Computed values

According to HSE06 on r²SCAN+rVV10 geometries, single layer PbSnSe2 of SnS type (upper: Sn and Se, lower: Pb and Se) (uniform polarization reversal at fixed lattice) (remark: not checked against measurements; not at this method's own saddle) has a polarization switching barrier of 12.73 meV per 4-atom cell.
At the LC-ωPBE-D3(BJ)/SMD//B3LYP-D4 level, the aqueous-phase oxidation of In(OH)2(H2O)-SbH2 (a model cluster for InSb) with Br2 at the In-Sb bond (3 further explicit waters, etchant at 1 mol/L, multistep oxidation) (remark: this method missed its lab check; the metal has fewer neighbors than in many solids, so may react far more easily than its film; the metal may hold too few waters; ωB97M-V's barriers on metals are below measured ones) shows a ΔG‡ at 25 °C (maximum rise in G from the reactants or any prior minimum) of 30.2 kJ/mol and a log10 of the reaction rate per bond in 1/s from the Eyring equation at 25 °C with 1 M etchant of 7.5.
According to ωB97M-V/SMD//B3LYP-D4, the fifth transition state in the aqueous cleavage of the Si-N bond of Si(NH2)2(OH)-NHSiH3 (a cluster model of silicon nitride) by H3PO4 (4 further explicit waters, etchant at 1 mol/L, associative path; at this point: 2 H transfers) has a Si(central)–N(leaving) Wiberg index of 0.57, a q_IAO(central Si) of 1.75 e and a partial charge on the leaving nitrogen from intrinsic atomic orbital analysis of -1.09 e.
According to transition-state theory with Eckart tunneling on PBE0-D3(BJ)//ωB97X-D3(BJ), the gas-phase reaction Ti(CH3)Cl3 + H2O2 → Ti(OOH)Cl3 + CH4 (remark: the same calculation in ωB97M-V missed its lab check on rates) has a log10 k_HPL at 100 °C (k in cm³/molecule/s) of -18.6, a log10 k_HPL at 200 °C (k in cm³/molecule/s) of -17.9, a log10 k_HPL at 300 °C (k in cm³/molecule/s) of -17.4 and a log10 k_HPL at 400 °C (k in cm³/molecule/s) of -17.0.
According to ωB97M-V//ωB97X-D3(BJ), an intermediate of the gas-phase ligand exchange Hf(N(CH3)2)4 + AlH(CH3)2 → HfH(N(CH3)2)3 + Al(N(CH3)2)(CH3)2 (singlet, with both the old and the new bonds) (remark: not checked against measurements) has an enthalpy at 298 K with respect to the infinitely separated reactants of -159.9 kJ/mol.
According to r²SCAN with a full core hole, an O atom (neighbours Ga at 2.00 Å (which has 5 O), In at 2.11 Å (6 O), In at 2.16 Å (6 O), In at 2.21 Å (5 O)) in amorphous ternary oxide containing indium and gallium in a mole ratio of 2 to 1 (defect-free, quenched sample 7, 1 eV broadening, energy scale calibrated to ZnO's measured peak) (remark: not checked against measurements; a learned potential made the glass) has a σ_peak (O K-edge absorption, 1st of 3 peaks) of 0.96 Mb, a σ_peak (O K-edge, 2nd of 3 peaks) of 0.72 Mb and an O K-edge XANES peak cross-section (peak 3 of 3) of 0.85 Mb.
At the DD-r²SCAN level, the complex formed by a missing gallium atom and a substitutional magnesium impurity at the gallium site (V_Ga–Mg_Ga) in wurtzite gallium mononitride (net spin 2 μB at charge +2 and 1 μB at charge +1) (remark: the same atoms are lower as another defect; such barriers missed their lab check, and real ones can be far lower) shows an Eb (Marcus), electron capture, q = +2 of 1.76 eV and a Marcus activation energy for hole capture by the defect in charge state +1 of 0.00 eV.
At the LAK on r²SCAN geometries level, an H that isn't a hydroxyl's at an O vacancy holding one H (charge 0; with one electron trapped on metals) in amorphous InGaZnO4 (remark: not checked against measurements; a learned potential made the glass; such forms are almost never the stable ones; most sites may ionize in a larger cell; some sites aren't minima in HSE06; some sites ionize in HSE06; some sites have a separate and much higher structure than the next lower charge's) shows a ¹H hyperfine Fermi contact term (34-site average) of 72 MHz, a minimum isotropic ¹H hyperfine coupling constant over 34 sites of 3.0 MHz, an isotropic part of the ¹H hyperfine tensor (highest value among 34 sites) of 270 MHz, a variability (1 SD) of the Fermi contact term of the ¹H hyperfine interaction across 34 sites of 74 MHz and a ¹H Fermi-contact hyperfine coupling, mean of the 6 sites with 1 bonded Ga and 1 bonded Zn of 77 MHz.
According to TASK, V_O near the interface of an amorphous Al2O3 layer on bixbyite In2O3(001) (5.1 Å into the amorphous Al2O3 from interface 2, at a site bonded to 3 Al) (remark: one site in one model; one charge is only metastable; the same calculation in HSE06 missed its lab check) has a position of the +1/0 defect level above the bixbyite In2O3 valence band maximum of 3.16 eV.
At the ωB97M-V/SMD//B3LYP-D4 level, the aqueous cleavage of the Si-O bond of Si(CH3)F2-OSiH3 (a cluster model of a low-k organosilicate) by water (helped by H3PO4) (3 further explicit waters, etchant at 1 mol/L, associative path) (remark: this method missed its lab check; in ωB97M-V/SMD it lies below a neighboring minimum, so is no barrier from that side) shows a G(TS2) − G(separated reactants) for H transfer at 25 °C of 60.2 kJ/mol.
At the hybrid DFT (HSE06) level, a substitutional rhenium impurity at the magnesium site (Re_Mg) in MgZn7Se8 (space group F-43m, no. 216) (an ordered alloy) shows a zero-phonon line for electron capture in charge state +2 of 1.91 eV, a lattice reorganization energy λ (e⁻ capture, initial q = +2) of 0.24 eV, an average phonon energy ⟨ħω⟩ for electron trapping at a defect of charge +2 of 26 meV, a Huang–Rhys factor S (lower bound, electron capture, q = +2) of 9.3, a classical nonradiative multiphonon (NMP) barrier for electron capture in charge state +2 of 2.89 eV and a peak photon energy emitted if electron capture by the +2 charge state is radiative of 1.67 eV.
According to r²SCAN+rVV10 with HSE06 band edges, a substitutional boron impurity at the sulfur site (B_S) in 1T-hafnium(IV) sulfide (space group P-3m1, no. 164) has a (3+/+) thermodynamic transition level above the valence band edge of 1.08 eV, a (3+/+) thermodynamic transition level below the conduction band edge of 0.77 eV, a (+/2-) thermodynamic transition level above the valence band edge of 1.54 eV and a (+/2-) thermodynamic transition level below the conduction band edge of 0.31 eV.
According to hybrid DFT (HSE06), the complex formed by a hydrogen interstitial defect and antisite gallium on the arsenic sublattice (H_i–Ga_As) in ZB gallium monoarsenide (in its lowest form at each charge) has a defect relaxation volume in charge state -1 at EF = E_VBM of 11.8 Å^3, a relaxation volume ΔV_rel of the -1 charge state, Fermi energy at the conduction band edge of -7.1 Å^3, a lower bound over defect orientations of the formation energy change per unit tensile biaxial strain in the (001) plane, charge -1, Fermi level at VBM of -66 meV/%, a maximum dE_f/dε over defect orientations for biaxial tensile strain in the (001) plane, q = -1, EF at the VBM of -59 meV/%, a rate of change of the formation energy with uniaxial-stress tensile strain along [110], q = -1, Fermi energy at the valence band edge, lowest value over orientations of -35 meV/% and a max. dE_f/dε over orientations (uniaxial stress ∥ [110], tensile ε > 0, q = -1, EF = E_VBM) of -25 meV/%.
At the r²SCAN+rVV10 level, the 8-formula-unit cell of α-PbO2-phase TiO2 containing 1 Ga and 1 P in place of Ti atoms (lowest arrangement found, stress-free, space group C2) (remark: not checked against measurements; the α-PbO2-type cell's phonons weren't tested) shows a shortest crystallographic axis length of 4.465 Å, an intermediate lattice parameter of 4.814 Å, a maximum lattice parameter of 5.418 Å, a cell volume per formula unit of 29.11 Å^3 and a maximum displacement from an ideal lattice site of 0.23 Å.
According to transition-state theory with Eckart tunneling on CCSD(T)//ωB97X-D3(BJ), gas-phase abstraction from SiH(CH3)3 by CF3 to form Si(CH3)3 and CHF3 (remark: this method's rates of abstraction were about tenfold off measurements) has a log10 k_HPL at 100 °C (k in cm³/molecule/s) of -16.3, a log10 k_HPL at 200 °C (k in cm³/molecule/s) of -15.8, a log10 k_HPL at 300 °C (k in cm³/molecule/s) of -15.4 and a log10 k_HPL at 400 °C (k in cm³/molecule/s) of -15.0.
According to LAK on r²SCAN geometries, a Ga atom (bonded to 4 O; 3.52 Å from the defect) at an O vacancy holding two H (charge +2; as one H on metal and a hydroxyl; the missing O was bonded to 2 In and 2 Ga; nearest metals Ga at 1.8 Å, In at 2.4 Å, Ga at 2.4 Å, In at 2.4 Å and Ga at 3.4 Å) in amorphous ternary oxide containing indium and gallium in a mole ratio of 3 to 1 (remark: such values missed their lab check; a learned potential made the glass) has a ⁷¹Ga NMR quadrupolar coupling parameter C_Q of 21.8 MHz.
At the r²SCAN with semicore states level, an O atom (bonded to 2 In and 2 Zn at 1.97 to 2.17 Å) in amorphous ternary oxide containing indium and zinc in a mole ratio of 2 to 1 (defect-free, quenched sample 5) (remark: such values missed their lab check; a learned potential made the glass) shows an electric quadrupole coupling constant C_Q of the O-17 nucleus of -0.99 MHz.
According to DFT (r2SCAN), Ta-for-Si substitution at the Si-terminated CoSi2(111)/N-terminated TaN(0001) (WC-type) CSL interface (one solute atom per 0.86 nm², matched at 7:12 surface cells, rotated by 10.9°, TaN strained by -2.2% and -2.2%) (remark: this method missed its lab check; an idealized interface, with no sites tried inside the TaN; a lower structure may exist; the clean interface may be only metastable; the conductor would break within itself first; the fracture surfaces are metastable) has a change in ideal work of separation per segregant atom, Rice-Wang thermodynamic model, segregant on the TaN fracture surface (negative if embrittling) of -0.14 eV and a solute effect on work of separation, ΔW_sep per unit area, solute on the TaN cleavage surface of -0.03 J/m².
According to r²SCAN+rVV10, a Br atom (bonded to In; accepting an H bond from O; one of 3 alike) of intact adsorbed InBr3 on α-cristobalite SiO2(101) with 4.9 Q³ silanols/nm² (coverage 0.61 per nm²) has a d(Br–In) of 2.49 Å, a H···A distance as acceptor A in O–H···A of 2.42 Å and a height above the topmost non-hydrogen atom of the adsorbate-free surface of 2.5 Å.
At the PBEsol on r²SCAN geometries level, Ru migration by the vacancy mechanism in TiAl3 (space group I4/mmm) (starting from Ru on Al's site and a vacancy of Al, whose lowest pair has Ru moved to Ti's site) (remark: not checked against measurements; the host rearranges differently round the pair and the lone vacancy) shows a binding energy of the solute–vacancy pair (positive values mean binding) of 0.81 eV.
At the PBEsol in Quantum ESPRESSO on r²SCAN+rVV10 geometries level, the Pd(001)/P4mm-BaTiO3(001)/Pd(001) junction in short circuit (17 cation planes thick, ending in BaO, fcc Pd strained to fit the film, abrupt single-domain model) (remark: not checked against measurements) shows a normal component of the electric field within the film (negative if directed against the polarisation) of -0.7 MV/cm.
At the RPBE on r²SCAN+rVV10 geometries level, individual Sc atom on a free-standing 1H-WS2 monolayer in which O occupies one S site of the upper S plane (remark: not checked against measurements) shows a penetration barrier from above, relative to the landing site of 4.65 eV and an out-of-plane diffusion barrier across the sheet from the bottom side, from the landing site of 3.56 eV.
At the r²SCAN-D4/SMD//B3LYP-D4 level, the reaction Si(C(CH3)3)(OH)2-OSiH3 + H3PO4 in water that cleaves the Si-O bond (cluster model of low-k film or silane monolayer) (3 further explicit waters, etchant at 1 mol/L, associative path) (remark: this method missed its lab check; the change with temperature is unreliable) shows a log10 of the reaction rate per bond in 1/s from the Eyring equation at 80 °C with 1 M etchant of -3.0 and a log10 of the reaction rate per bond in 1/s from the Eyring equation at 160 °C with 1 M etchant of -2.2.
According to r²SCAN+rVV10, the band of the Mo-Cl stretch of Cl bonded to Cu and Mo (one mode per cell) at the reacting site after the step MoO2Cl2 → MoO2Cl* + Cl* on bare copper (110) substrate (1.1 nm² cell) (remark: the product may have lower forms) has a mean bond length ⟨r⟩ of the stretching bonds of 2.364 Å, an axial component of the bond's Cartesian interatomic force constant of 8.7 eV/Å² and a proportion of the band due to the named motion of 71 %.
According to r²SCAN+rVV10//rev-vdW-DF2, the conversion of adsorbed (CH3)2NNH2 to adsorbed CH3N(CH2)NH2 plus adsorbed hydrogen on Rh(111) covered beforehand by 1.3 hfac per nm² (1.57 nm² cell, hfac: hexafluoroacetylacetonate) (remark: the same calculation in rev-vdW-DF2 missed its lab check on clean surfaces' barriers; the slab's lower magnetic state isn't used; the clean surface's cell may differ in width) has a transition-state energy relative to that on the clean surface, both referenced to the gas phase of -0.49 eV.
According to RPBE//rev-vdW-DF2, the reaction Nb(CH3)3Cl2* → Nb(CH2)(CH3)2Cl2* + H* on Si-terminated NbSi2(10-12) precovered with 9.8 H per nm² (1.53 nm² cell) (remark: the surface itself rearranges; the layer rearranges into a higher form than its reference, and a lower one may exist) has a TS energy vs. gas-phase reactant of 1.75 eV and a transition-state energy relative to that on the clean surface, both referenced to the gas phase of 0.83 eV.
According to RPBE, LiF (lithium fluoride) (space group Fm-3m, no. 225) (in tension along [100], other stresses relaxed) has a true stress at 1% tensile strain of 0.57 GPa, a true stress at 2.5% tensile strain of 1.31 GPa, a true stress at 5% tensile strain of 2.20 GPa and a true stress at 7.5% tensile strain of 2.80 GPa.
According to hybrid DFT (HSE06), the complex formed by a substitutional niobium impurity at the zirconium site and a substitutional germanium impurity at the zirconium site (Nb_Zr–Ge_Zr) in monoclinic zirconium(IV) oxide (charge 0, spin 1/2, about C1 symmetry, nucleus: Ge with 3 O at 1.84 to 1.86 Å, part of the defect and with the most spin) (remark: this charge is never the stable one; the isotropic part lacks core polarization) has an isotropic ⁷³Ge hyperfine constant of -1054 MHz and a ⁷³Ge axial hyperfine parameter b (defined by A∥ = a + 2b) of -15.7 MHz.
At the harmonic transition-state theory on optB88-vdW//rev-vdW-DF2 level, the dissociation of adsorbed CH3CH2OH into adsorbed CH3CHOH and H on the Ir(111) surface precovered with 1.9 MeCp ligands per nm² (1.61 nm² cell) (remark: the same calculation in rev-vdW-DF2 missed its lab check on clean surfaces' barriers; any barrier to entering the layer is left out) shows a log10 of the reactive sticking coefficient at 300 °C, neglecting site blocking by the layer of -3.0.
According to LAK with a full core hole on r²SCAN geometries, an O atom (neighbours Ga at 1.91 Å (which has 4 O), Ga at 1.93 Å (5 O), Ga at 1.99 Å (5 O)) in amorphous ternary oxide containing gallium and zinc in a mole ratio of 5 to 1 (defect-free, quenched sample 2, 1 eV broadening, energy scale calibrated to ZnO's measured peak) (remark: not checked against measurements; a learned potential made the glass) has a σ_peak (O K-edge absorption, 1st of 3 peaks) of 1.24 Mb, a σ_peak (O K-edge, 2nd of 3 peaks) of 0.54 Mb and an O K-edge XANES peak cross-section (peak 3 of 3) of 0.81 Mb.
At the r²SCAN + T-matrix level, tin on a lattice site (Sn_C) in cubic diamond (carbon) (neutral) (remark: not checked against measurements) shows a lowest resonant phonon-scattering frequency, sharp or broad, from the scattering phase shifts of 6.5 THz.
At the r²SCAN+rVV10 level, monolayer CuYP2Se6 in the CuInP2S6 structure (relaxed from a polar start, dipole pointing up) (remark: another form is lower than the polar one) shows a unit-cell parameter of 6.502 Å.